Calculated properties

1. RuRh2Al3 (space group No. 164), same cell size and shape as RuNi2Al3: vdW-DF-cx calculated E_gap 0.0 eV